elementary step HCOOH(ad) → COOH(ad) + H(ad) on acac-modified Ir(111) (ligand density 1.9 nm⁻²), 1.61 nm² cell, acac: acetylacetonate by rev-vdW-DF2 (remark: this method missed its lab check on clean surfaces' barriers; the clean surface's cell may differ in width) => transition-state energy relative to that on the clean surface, both referenced to the gas phase -0.20 eV
Al(CH3CH(CH2)CH3)3(ads) → Al(CH3CH(CH2)CH3)2(ads) + CH3CH(CH2)CH3(ads) on NiAl(110) (Al/Ni termination) precovered with 7.3 CO per nm², periodic surface cell of 1.64 square nanometres by harmonic transition-state theory on RPBE//rev-vdW-DF2 (remark: the barrier may be far too high, as the top wasn't joined to the reactant; any barrier to entering the layer is left out; no saddle, as the path falls straight to the products; may be too fast, as any rise to the separated fragments isn't counted) => decadic logarithm of the reactive sticking coefficient at 300 °C in the absence of blocking by the layer -31.7
Ga-Zn-O in the amorphous phase (Ga:Zn at. ratio 1:1), Zn atom (bonded to 4 O; 2.45 Å from the defect) at interstitial H (charge -1; as a hydroxyl; nearest metals Zn at 2.5 Å, Zn at 2.6 Å, Zn at 3.0 Å, Ga at 3.0 Å and Zn at 3.2 Å) by r2SCAN (remark: such values missed their lab check; a learned potential made the glass; metals trap two of the electrons) => ⁶⁷Zn NQCC (C_Q) -23.6 MHz, quadrupolar asymmetry 0.70
InP [F-43m], In-site Ti in the core of the 90° In-core Shockley partial, Burgers vector 1/6⟨112⟩, line along ⟨110⟩, glide plane (111), core structure: glide set, with the double-period reconstruction, one defect per 16.7 Å of line by r2SCAN (remark: this method missed its lab check in Si; includes the potential of a charged line, which depends on the cell) => defect–dislocation interaction energy, attraction counted as positive, Fermi energy 0.54 eV above the valence band edge 0.61 eV, defect–dislocation interaction energy, attraction counted as positive, Fermi energy 1.03 eV above the valence band edge 0.24 eV
C [Fd-3m], S–N defect pair (S_{C}–N_{C}), charge +1, atom: N with 3 C at 1.45 Å, part of the defect by r2SCAN ΔSCF (remark: such values missed their lab check; one k-point can split like atoms by about 0.3 eV) => N 1s binding energy minus that of nitrogen substituting for carbon in charge state +1 -3.50 eV, initial-state component of the N 1s XPS chemical shift, referenced to nitrogen substituting for carbon in the +1 charge state -4.01 eV, final-state contribution to the N 1s core-level shift relative to N on the C site in charge state +1 0.51 eV
β-phase Si3N4 (0001) surface with areal densities of 6.0 NH2/nm² and 6.0 NH/nm², band of the N-H stretch of hydrogen-bonded NH bonded to two Si (one mode per cell) at the reacting site after the step N-HfCl(NH2)2* + NH3 → N-Hf(NH2)3* + HCl (earlier: HfCl4 binds at N-H and loses Cl as HCl, then NH3 replaces the grafted group's Cl with NH2, releasing HCl (twice)), slab model with a cell area of 1.5 nm² by rev-vdW-DF2 (remark: the product may have lower forms) => average bond length for the stretching mode 1.034 Å
Ru(CO) adsorbate on Al-terminated RuAl(100) bearing 16.7 O atoms nm⁻², periodic surface cell of 1.07 square nanometres by rev-vdW-DF2 (remark: the surface itself rearranges; the layer rearranges into a lower form than its reference; the layer has a lower arrangement that the search missed) => d(Ru_ads–Al_surf), shortest 2.48 Å, nearest-neighbour distance from adsorbate Ru to surface Ru 3.01 Å, r(Ru–C) within the adsorbate 1.85 Å, r(C–O) within the adsorbate 1.16 Å
In-Zn-O in the amorphous phase (In:Zn at. ratio 1:5), Zn atom (bonded to 4 O; 3.45 Å from the defect) at an O vacancy holding two H (charge +2; as one H on metal and a hydroxyl; the missing O was bonded to 4 Zn; nearest metals Zn at 1.9 Å, Zn at 2.0 Å, Zn at 2.2 Å, Zn at 2.4 Å and Zn at 2.7 Å) by r2SCAN (remark: such values missed their lab check; a learned potential made the glass; the sign means little, as η is near 1) => ⁶⁷Zn NQCC (C_Q) 21.7 MHz, quadrupolar asymmetry 0.97
alpha-Al2O3 [R-3c], Zn–Ca defect pair (Zn_{Al}–Ca_{Al}), charge -1, spin 1/2, about C1 symmetry, nucleus: Zn with 5 O at 1.90 to 2.25 Å, part of the defect, 2.33 Å from the atom with the most spin by HSE06 (remark: the isotropic part lacks core polarization) => ⁶⁷Zn isotropic hyperfine interaction A_iso -17.8 MHz, ⁶⁷Zn anisotropic hyperfine constant b (A∥ = a + 2b) -2.02 MHz
In-Zn-O in the amorphous phase (In:Zn at. ratio 5:1), O atom (bonded to 4 In and 1 Zn; 3.06 Å from the defect) at interstitial H (charge +1; as a hydroxyl; nearest metals Zn at 2.4 Å, In at 2.6 Å, Zn at 2.7 Å, In at 2.7 Å and In at 2.8 Å) by r2SCAN (remark: such values missed their lab check; a learned potential made the glass) => ¹⁷O C_Q -1.97 MHz, quadrupolar asymmetry 0.08
a single Ru adatom on two layers of pseudomorphic Zn on Cu(100) by PBEsol (remark: the same calculation in r2SCAN+rVV10 missed its lab check on metal adatoms; a lower site may have been missed; the adatom is metastable, as it's lower once it enters or rearranges the surface; the adatom is partly embedded, or the surface buckles under it; the added element's arrangement is assumed) => energy change on adsorbing an isolated atom on the surface (negative if bound) -5.556 eV
hydroxylated monoclinic ZrO2(-111) surface (4.5 bridging OH/nm²), surface O atom (bonded to 3 Zr, and to Al of the adsorbate; 0.9 Å below the adsorbate-free surface's top heavy atom) beside the adsorbed product of the step O-H* + AlMe2Cl → O-AlMeCl* + CH4, 0.75 nm⁻² coverage by PBEsol ΔSCF on r2SCAN+rVV10 geometries (remark: its lab check passed, but had no case like this; the product may have lower forms) => O 1s binding energy (referenced to the vacuum level of the adsorbate-free surface, calibrated to one measured line) 535.05 eV, O 1s BE shift from the substrate signal 0.22 eV
amorphous In-Ga-Zn oxide (In:Ga:Zn = 3:1:1), Zn atom (neighbours O at 1.94, 2.01 and 2.05 Å; H at 1.64 Å; nearest metal In at 3.10 Å; 1.64 Å from the defect) at an O vacancy with one H 4.0 Å away (charge -1; as H on metal; the missing O was bonded to 2 In and 2 Zn; the metals nearest to the vacant site are Ga at 1.6 Å, In at 1.6 Å, Zn at 2.1 Å, Ga at 3.2 Å and Zn at 3.4 Å) by r2SCAN (remark: not checked against measurements; a learned potential made the glass; it may ionize in a larger cell; metals trap two of the electrons, and in HSE06 such forms are almost never as stable as charge +1; without the cell's charged background, about 0.2 eV higher per unit of positive charge; with the core hole its sign may differ) => initial-state chemical shift of the Zn 1s binding energy from its mean in the defect-free film 0.17 eV, Zn 1s binding energy shift in the initial-state approximation, relative to the same atom without the defect 0.33 eV
OH-covered SiO2 (0001) surface (α-quartz model) with 9.7 silanediol-type hydroxyls per nm², counted as OH, etch step (*O)2SiF2 + HF(g) + NH3(g) → (*O)SiF3 + *OH + NH3(g) (HF breaking the Si-O back bond, with NH3 as the proton's relay), in-plane supercell area: 1.44 nm2 by ωB97M-V//r2SCAN+rVV10 with a CCSD(T) cluster correction (remark: not checked against measurements; a better way to the gas may need less) => desorption energy of the gaseous reaction product 0.55 eV
Ge_2Si≡Ge• near SiO2 on relaxed Si0.25Ge0.75(001), 0.5 Å into the Si0.25Ge0.75 from interface 2, total charge 0, reaction: Ge• + H2O → Ge-OH + H by r2SCAN + transition-state theory with a kT/h prefactor (remark: one path at one site in one model; the bonds that change differ from those named; the released atom ends up bonded, not free; may include a change elsewhere in the stack; not checked against measurements) => log10 of the backward rate constant in s⁻¹, including ZPE correction, at 125 °C 4.1
Ga-Zn-O in the amorphous phase (Ga:Zn at. ratio 1:5), O atom (of a hydroxyl; neighbours Zn at 2.01 Å (which has 4 O), Zn at 2.04 Å (4 O), Zn at 2.11 Å (4 O); H at 0.992 Å; 0.99 Å from the defect) at interstitial H (charge -1; as a hydroxyl; nearest metals Zn at 2.4 Å, Ga at 2.4 Å, Zn at 2.5 Å, Zn at 2.7 Å and Zn at 2.7 Å) by HSE06 ΔSCF on r2SCAN geometries (remark: a learned potential made the glass; metals trap two of the electrons, and in HSE06 such forms are almost never as stable as charge +1; includes a lasting rearrangement of the glass; without the cell's charged background, about 0.2 eV higher per unit of positive charge) => ΔEB(O 1s) with respect to the pristine-film O average 0.64 eV
thermal ALD of TiN on N/Ti-terminated TiN(100) from Ti(CH3)2Cp2, then NH3, doses: 10 Pa for 2 s then 100 Pa for 10 s, with 5 s purges by a mean-field microkinetic model on r2SCAN+rVV10//rev-vdW-DF2 (worse than guessing on published processes) (remark: this model missed its lab check; the model lacks some of a nitride's states, so a lack of growth may be false; the model has no sink for the precursor's carbon, so any that stays limits growth) => ALD window start temperature (temperature scan 50 to 400 °C) 325 °C
a free-standing (100) film of 6 cation layers cut from α-PbO2-type (Pbcn) TiO2, indexed on a 4.5 × 5.5 × 4.9 Å cell, with 3 H2O taken up on each face per 27 Å² cell by one-shot HSE06 on r2SCAN+rVV10 orbitals and geometries (remark: not checked against measurements; these methods wrongly put other TiO2 phases below rutile) => energy with respect to bulk rutile (P42/mnm) and gas-phase H2O at 0 K -77.0 meV per cation, E_rel of the parent bulk (ref. bulk rutile, P42/mnm) -8.7 meV per cation
GeSe2 with an amorphous structure, reaction Se-Se + H2S → Se-SH + H-Se of one molecule with one Se-Se bond, at one 2.34 Å bond picked for a low transition state and for a low product, with the attacked Se bonded to 1 Se and 1 Ge, and the leaving Se to 1 Se and 1 Ge at an angle of 101° to the bond by r2SCAN on r2SCAN+rVV10 geometries (remark: not checked against measurements; a learned potential made the glass; counted from a lower form of the glass) => relative energy ΔE of the reactant complex (free gas + empty glass = 0) -0.18 eV
Si(110) with every atop Si site capped by one H atom, ordered monolayer of the alkene C8H8 (Si-H* + R-CH=CH2 → Si-CH2CH2R*, R = phenyl), molecules packed at 3.19 per nm², 2 to a cell by rev-vdW-DF2 (remark: this kind of calculation missed its lab check; such tilts were far too large) => tail tilt ⟨θ⟩ from the surface normal 45 °
substitutional K on the Cu site in amorphous Cu50Zr50, site average by r2SCAN (remark: not checked against measurements; a learned potential made the glass; some hops differ from the host atom's; only 1 site gave a value; sites were chosen for an easy hop of the host's atom) => E_bind to an adjacent Cu vacancy (> 0 for attraction) 0.15 eV
cuprite (Cu2O), Zn–N defect pair (Zn_{Cu}–N_{O}), global-minimum configuration found for each charge state by HSE06 (remark: not checked against measurements) => algebraically smallest eigenvalue of Pij, the elastic dipole tensor, in the 0 charge state (positive if the crystal expands) 0.5 eV, P2 (q = 0), elastic dipole tensor eigenvalue with P1 ≤ P2 ≤ P3 (positive for expansion) 0.5 eV, elastic dipole tensor, max. principal value (q = 0, > 0 for expansion) 1.1 eV
(0001) surface of AlN, three quarters of its topmost aluminum atoms capped by NH2 and the remainder by NH3, following adsorption of 4.0 HCl per square nanometer, in-plane supercell area: 1.00 nm2 by r2SCAN+rVV10 (remark: the polar slab has an unscreened field) => mean net atomic charge (Bader) before modification, surface Al that gains 1 added Cl neighbors 2.50 e, q_Al from Bader analysis, averaged over surface Al with 1 bonded added Cl, after modification 2.49 e, dbb(Al–N), mean over intact back bonds, before modification, surface Al bonded to 1 added Cl 1.898 Å, post-modification average Al–N back-bond distance (unbroken bonds) at surface Al sites with 1 added Cl 1.879 Å
h-BN [P63/mmc], Si on B's site next to interstitial H, at the measured lattice, charge +1, spin 1/2, about Cs symmetry, nucleus: B with 3 N at 1.42 to 1.47 Å, 2.65 Å from the atom with the most spin, mean of 2 alike by r2SCAN on HSE06 geometries (remark: this charge is never the stable one; in a test radical the isotropic part was over 25% off the all-electron value) => isotropic ¹¹B hyperfine coupling constant -0.71 MHz, b(¹¹B) (A∥ = a + 2b) 0.65 MHz
decomposition of SiH2I2* to SiH2I* + I* on Co/Si-terminated CoSi(100) preloaded with 1.9 (EtCp)/nm², periodic surface cell of 1.56 square nanometres by RPBE//rev-vdW-DF2 (remark: the barrier may be too low, as DFT didn't follow the whole path) => transition-state energy relative to the separately adsorbed products 1.37 eV, transition-state level on the energy profile, with the gas-phase reactant as zero -0.14 eV
interstitial Fe inside the layer in free-standing monolayer InSe by dielectric-dependent range-separated hybrid r2SCAN (remark: its charges may be different centres; a charge is only barely stable) => ground-state charge for electron chemical potential at midgap 1 e, maximum stable charge state 2 e, lowest stable charge state -1 e
ZrN [Fm-3m] by PBEsol + non-self-consistent spin-orbit coupling on rescaled r2SCAN geometries (remark: not checked against measurements) => bulk ballistic conductance per unit area along [1-21] at 300 K 1.15 ×10¹⁵ S/m²
La/V co-substituted ZrO2 (monoclinic, P21/c) with cation fractions of 9.38% and 9.38%, respectively, σ = 0, single SQS configuration, Zr26La3V3O64 by PBEsol (remark: not checked against measurements; the polar phase is strongly distorted) => relative energy with respect to the ferroelectric Pca2_1 phase 2.7 meV per formula unit
zircon (ZrSiO4), Ge in an interstitial position, minimum-energy geometry along the jump path by PBEsol (remark: a rival form or path lies close; not checked against measurements) => relaxation volume in charge state 0 13.0 Å³
first intermediate in the aqueous cleavage of the Ge-O bond of Ge(OH)3-OH by water, 3 further explicit waters, in pure water, associative path; at this point: adduct by ωB97M-V/SMD//B3LYP-D4 => Wiberg bond order between the central Ge and the leaving O 0.73, IAO atomic charge at the Ge centre 1.74 e, leaving O atom charge (IAO) -0.89 e
inverse spinel Zn2SnO4 [P4122], W in an interstitial position by DD-RSH-CAM (remark: a lower state may be missing; the guest may have taken a host atom's site; spin-orbit coupling matters here, and is left out; less sure for a partly filled d or f shell; an unsure finite-size correction; the host's gap may be too wide; this method missed its lab check) => trap level Et − Ev (+6/+5) 1.74 eV, trap depth Ec − Et (+6/+5) 3.04 eV
MgO, B–Al defect pair (B_{Mg}–Al_{Mg}), charge +1, spin 1/2, about Cs symmetry, nucleus: O with 6 Mg at 2.09 to 2.12 Å, 2.99 Å from the atom with the most spin by HSE06 => isotropic ¹⁷O HFCC -7.66 MHz, anisotropic part b of the ¹⁷O hyperfine interaction (A∥ = a_iso + 2b) -0.35 MHz, ¹⁷O quadrupole coupling constant 0.46 MHz, η_EFG 0.02, net spin within the atom's Voronoi cell 0.002 electrons, spin-up minus spin-down s occupation in the atom's PAW sphere 0.001 electrons